compound & space group & method & result \\
\hline
orthorhombic MgHg$_4$STe$_4$ & Imm2 & DFT (PBEsol) & Voigt–Reuss–Hill shear modulus 13.58 GPa; E$_{VRH}$ 36.89 GPa; VRH Poisson's ratio 0.358; longitudinal sound velocity v$_l$ (polycrystalline) 2.938 km s⁻¹; S-wave velocity of the polycrystalline material 1.382 km s⁻¹; Debye temperature from elastic wave velocities 145.9 K \\
orthorhombic Mg$_4$N$_2$HF & Imma & PET-MAD-S 1.6 (machine-learned potential) & Voigt–Reuss–Hill shear modulus 54.08 GPa; E$_{VRH}$ 136.7 GPa; highest zone-center phonon frequency of the computed cell 845.0 cm-1; VRH Poisson's ratio 0.264; longitudinal sound velocity v$_l$ (polycrystalline) 7.832 km s⁻¹; S-wave velocity of the polycrystalline material 4.438 km s⁻¹ \\
rhombohedral Cs$_4$MgAsP & R3m & DFT (PBEsol) & Voigt–Reuss–Hill shear modulus 5.26 GPa; E$_{VRH}$ 13.83 GPa; highest zone-center phonon frequency of the computed cell 438.8 cm-1; mixing enthalpy with respect to R-3m Cs$_4$MgAs$_2$ and R-3m Cs$_4$MgP$_2$ 0.688 meV atom⁻¹; VRH Poisson's ratio 0.316; longitudinal sound velocity v$_l$ (polycrystalline) 2.377 km s⁻¹ \\
monoclinic Mg$_2$Ta$_4$Se$_3$S$_5$ & Pm & DFT (PBEsol) & Voigt–Reuss–Hill shear modulus 55.10 GPa; E$_{VRH}$ 136.8 GPa; highest zone-center phonon frequency of the computed cell 426.5 cm-1; mixing enthalpy with respect to Pnnm MgTa$_2$S$_4$ and Pnnm MgTa$_2$Se$_4$ 8.352 meV atom⁻¹; VRH Poisson's ratio 0.241; longitudinal sound velocity v$_l$ (polycrystalline) 4.655 km s⁻¹ \\
orthorhombic KRbAsOF$_5$ & Imm2 & HSE06 hybrid DFT & Voigt–Reuss–Hill shear modulus 7.82 GPa; E$_{VRH}$ 20.59 GPa; mixing enthalpy with respect to I4mm Rb$_2$AsOF$_5$ and I4mm K$_2$AsOF$_5$ 3.147 meV atom⁻¹; VRH Poisson's ratio 0.316; longitudinal sound velocity v$_l$ (polycrystalline) 2.956 km s⁻¹; S-wave velocity of the polycrystalline material 1.533 km s⁻¹ \\
orthorhombic Ta$_2$MoN$_3$ & Pmc2$_1$ & PET-MAD-S 1.6 (machine-learned potential) & Voigt–Reuss–Hill shear modulus 146.1 GPa; E$_{VRH}$ 372.8 GPa; VRH Poisson's ratio 0.276; longitudinal sound velocity v$_l$ (polycrystalline) 6.178 km s⁻¹; S-wave velocity of the polycrystalline material 3.438 km s⁻¹; Debye temperature from elastic wave velocities 509.6 K \\
monoclinic Na$_3$LaAs$_2$ & C2/m & DFT (PBEsol) & Voigt–Reuss–Hill shear modulus 27.41 GPa; E$_{VRH}$ 67.28 GPa; VRH Poisson's ratio 0.227; longitudinal sound velocity v$_l$ (polycrystalline) 4.299 km s⁻¹; S-wave velocity of the polycrystalline material 2.554 km s⁻¹; Debye temperature from elastic wave velocities 293.7 K \\
orthorhombic YScO$_3$ & Pmn2$_1$ & DFT (PBEsol) & Voigt–Reuss–Hill shear modulus 64.27 GPa; E$_{VRH}$ 169.9 GPa; mixing enthalpy with respect to Pnma Sc$_2$O$_3$ and Pnma Y$_2$O$_3$ 33.20 meV atom⁻¹; VRH Poisson's ratio 0.322; longitudinal sound velocity v$_l$ (polycrystalline) 6.800 km s⁻¹; S-wave velocity of the polycrystalline material 3.488 km s⁻¹ \\
Hf3Co2Zn3 & P-62m & MACE-MPA-0 (machine-learned potential) & Voigt–Reuss–Hill shear modulus 52.68 GPa; E$_{VRH}$ 138.2 GPa; C$_{11}$ 182.8 GPa; C$_{12}$ 88.05 GPa; C$_{13}$ 96.34 GPa; C$_{33}$ 172.6 GPa \\
Au5Cu4 & I4/mmm & SevenNet-0 (machine-learned potential) & Voigt–Reuss–Hill shear modulus 19.60 GPa; E$_{VRH}$ 56.19 GPa; C$_{11}$ 159.3 GPa; C$_{12}$ 130.3 GPa; C$_{13}$ 134.6 GPa; C$_{33}$ 150.9 GPa \\
orthorhombic Pb$_5$STe$_4$ & Immm & SevenNet-l3i5 (machine-learned potential) & Voigt–Reuss–Hill shear modulus 20.38 GPa; E$_{VRH}$ 51.99 GPa; highest zone-center phonon frequency of the computed cell 157.6 cm-1; VRH Poisson's ratio 0.276; longitudinal sound velocity v$_l$ (polycrystalline) 2.907 km s⁻¹; S-wave velocity of the polycrystalline material 1.618 km s⁻¹ \\
monoclinic Hf$_3$Zr$_3$S$_2$Se$_{10}$ & Cm & PET-OMAD-S+D3(BJ) (machine-learned potential) & Voigt–Reuss–Hill shear modulus 32.38 GPa; E$_{VRH}$ 77.98 GPa; highest zone-center phonon frequency of the computed cell 302.5 cm-1; VRH Poisson's ratio 0.204 \\
monoclinic In$_4$Te$_3$S & Pm & DFT (PBEsol) & Voigt–Reuss–Hill shear modulus 18.29 GPa; E$_{VRH}$ 47.06 GPa; highest zone-center phonon frequency of the computed cell 244.8 cm-1; VRH Poisson's ratio 0.286; longitudinal sound velocity v$_l$ (polycrystalline) 3.071 km s⁻¹; S-wave velocity of the polycrystalline material 1.680 km s⁻¹ \\
monoclinic InGa$_3$As$_2$Sb$_2$ & Cm & r2SCAN meta-GGA & Voigt–Reuss–Hill shear modulus 33.23 GPa; E$_{VRH}$ 83.54 GPa; VRH Poisson's ratio 0.257; Vickers hardness predicted by an empirical model 5.018 GPa; longitudinal sound velocity v$_l$ (polycrystalline) 4.310 km s⁻¹; S-wave velocity of the polycrystalline material 2.465 km s⁻¹ \\
hexagonal V$_4$C$_3$Si & P6$_3$/mmc & SevenNet-l3i5 (machine-learned potential) & Voigt–Reuss–Hill shear modulus 90.02 GPa; E$_{VRH}$ 240.7 GPa; C$_{11}$ 359.1 GPa; C$_{12}$ 173.4 GPa; C$_{13}$ 198.8 GPa; C$_{33}$ 357.3 GPa \\
trigonal TaWN & P31m & MACE-MPA-0 (machine-learned potential) & Voigt–Reuss–Hill shear modulus 100.2 GPa; E$_{VRH}$ 267.2 GPa; C$_{11}$ 382.2 GPa; C$_{12}$ 184.3 GPa; C$_{13}$ 220.2 GPa; C$_{33}$ 393.6 GPa \\
monoclinic Mg$_2$TeS & Cm & DFT (PBEsol) & Voigt–Reuss–Hill shear modulus 12.96 GPa; E$_{VRH}$ 35.26 GPa; mixing enthalpy with respect to P63mc MgTe and P63mc MgS 48.30 meV atom⁻¹; VRH Poisson's ratio 0.360; longitudinal sound velocity v$_l$ (polycrystalline) 4.332 km s⁻¹; S-wave velocity of the polycrystalline material 2.026 km s⁻¹ \\
tetragonal TlAlSe$_2$ & I4/mcm & r2SCAN+rVV10 & Voigt–Reuss–Hill shear modulus 18.26 GPa; E$_{VRH}$ 46.74 GPa; C$_{11}$ 54.22 GPa; C$_{12}$ 21.55 GPa; C$_{13}$ 18.63 GPa; C$_{33}$ 102.7 GPa \\
orthorhombic Ni$_2$Al & Pnma & PET-OMat-S (machine-learned potential) & Voigt–Reuss–Hill shear modulus 69.85 GPa; E$_{VRH}$ 184.7 GPa; VRH Poisson's ratio 0.322; longitudinal sound velocity v$_l$ (polycrystalline) 6.189 km s⁻¹; S-wave velocity of the polycrystalline material 3.171 km s⁻¹; Debye temperature from elastic wave velocities 468.4 K \\
Ag2CdSiS3Se & Cm & MACE-MPA-0+D3(BJ) (machine-learned potential) & Voigt–Reuss–Hill shear modulus 12.70 GPa; E$_{VRH}$ 35.28 GPa; VRH Poisson's ratio 0.389; longitudinal sound velocity v$_l$ (polycrystalline) 3.805 km s⁻¹; S-wave velocity of the polycrystalline material 1.619 km s⁻¹; Debye temperature from elastic wave velocities 192.2 K \\
monoclinic Cu$_4$AlGa$_3$O$_8$ & C2/m & SevenNet-l3i5 (machine-learned potential) & Voigt–Reuss–Hill shear modulus 58.38 GPa; E$_{VRH}$ 155.9 GPa; highest zone-center phonon frequency of the computed cell 719.0 cm-1; mixing enthalpy with respect to P63/mmc CuAlO$_2$ and P63/mmc CuGaO$_2$ 4.383 meV atom⁻¹; VRH Poisson's ratio 0.335; longitudinal sound velocity v$_l$ (polycrystalline) 6.367 km s⁻¹ \\
rhombohedral Hf$_2$Ti$_2$C$_3$N & R-3m & MACE-MPA-0 (machine-learned potential) & Voigt–Reuss–Hill shear modulus 183.8 GPa; E$_{VRH}$ 447.9 GPa; C$_{11}$ 514.2 GPa; C$_{12}$ 141.0 GPa; C$_{13}$ 146.0 GPa; C$_{33}$ 492.2 GPa \\
orthorhombic Ba$_4$Pd$_8$As$_4$BiSb$_3$ & Amm2 & PET-OMat-S (machine-learned potential) & Voigt–Reuss–Hill shear modulus 31.86 GPa; E$_{VRH}$ 82.57 GPa; highest zone-center phonon frequency of the computed cell 193.9 cm-1; mixing enthalpy with respect to I4/mmm BaPd$_2$AsSb and I4/mmm BaPd$_2$AsBi 0.886 meV atom⁻¹; VRH Poisson's ratio 0.296; longitudinal sound velocity v$_l$ (polycrystalline) 3.720 km s⁻¹ \\
Cd3Mg3Se5Te & Cm & PET-MAD-S 1.6+D3(BJ) (machine-learned potential) & Voigt–Reuss–Hill shear modulus 15.86 GPa; E$_{VRH}$ 42.83 GPa; highest zone-center phonon frequency of the computed cell 307.3 cm-1; VRH Poisson's ratio 0.350; longitudinal sound velocity v$_l$ (polycrystalline) 3.869 km s⁻¹; S-wave velocity of the polycrystalline material 1.860 km s⁻¹ \\
orthorhombic Ta$_3$W$_2$Mo$_3$ & Immm & EAM (force field) & Voigt–Reuss–Hill shear modulus 102.7 GPa; E$_{VRH}$ 269.1 GPa; VRH Poisson's ratio 0.310; longitudinal sound velocity v$_l$ (polycrystalline) 4.978 km s⁻¹; S-wave velocity of the polycrystalline material 2.610 km s⁻¹; Debye temperature from elastic wave velocities 341.4 K \\
orthorhombic CaCu$_2$SiSe$_4$ & I222 & PET-OMat-S+D3(BJ) (machine-learned potential) & Voigt–Reuss–Hill shear modulus 20.64 GPa; E$_{VRH}$ 54.31 GPa; highest zone-center phonon frequency of the computed cell 411.5 cm-1; VRH Poisson's ratio 0.316; longitudinal sound velocity v$_l$ (polycrystalline) 3.873 km s⁻¹; S-wave velocity of the polycrystalline material 2.009 km s⁻¹ \\
monoclinic Hf$_3$Ti$_5$Si$_8$ & Pm & PET-OMat-S (machine-learned potential) & Voigt–Reuss–Hill shear modulus 91.01 GPa; E$_{VRH}$ 226.4 GPa; VRH Poisson's ratio 0.244 \\
hexagonal Zr$_6$AlGaP & P-6 & PET-OMat-S (machine-learned potential) & Voigt–Reuss–Hill shear modulus 55.11 GPa; E$_{VRH}$ 142.1 GPa; highest zone-center phonon frequency of the computed cell 364.5 cm-1; mixing enthalpy with respect to P-62m Zr$_6$Al$_2$P and P-62m Zr$_6$Ga$_2$P 0.291 meV atom⁻¹; VRH Poisson's ratio 0.289; longitudinal sound velocity v$_l$ (polycrystalline) 5.489 km s⁻¹ \\
tetragonal PdAuAgCu & P4mm & PET-MAD-S 1.6 (machine-learned potential) & Voigt–Reuss–Hill shear modulus 33.61 GPa; E$_{VRH}$ 92.42 GPa; C$_{11}$ 168.0 GPa; C$_{12}$ 87.60 GPa; C$_{13}$ 115.1 GPa; C$_{33}$ 135.6 GPa \\
trigonal Li$_9$MgCo$_2$O$_3$ & P-3m1 & PET-OMat-S (machine-learned potential) & Voigt–Reuss–Hill shear modulus 23.77 GPa; E$_{VRH}$ 60.64 GPa; highest zone-center phonon frequency of the computed cell 518.1 cm-1; VRH Poisson's ratio 0.275; longitudinal sound velocity v$_l$ (polycrystalline) 5.895 km s⁻¹; S-wave velocity of the polycrystalline material 3.282 km s⁻¹ \\
tetragonal BeCd$_3$Te$_4$ & I-42m & r2SCAN meta-GGA & Voigt–Reuss–Hill shear modulus 18.42 GPa; E$_{VRH}$ 48.59 GPa; C$_{11}$ 61.04 GPa; C$_{12}$ 36.79 GPa; C$_{13}$ 36.83 GPa; C$_{33}$ 59.85 GPa \\
triclinic Ni$_7$PdCu$_2$Ag$_2$ & P1 & EAM (force field) & Voigt–Reuss–Hill shear modulus 34.14 GPa; E$_{VRH}$ 93.72 GPa; highest zone-center phonon frequency of the computed cell 258.4 cm-1; mixing enthalpy with respect to C2/m Pd$_4$CuAg and C2/m Ni$_4$CuAg 9.651 meV atom⁻¹; VRH Poisson's ratio 0.373; longitudinal sound velocity v$_l$ (polycrystalline) 4.240 km s⁻¹ \\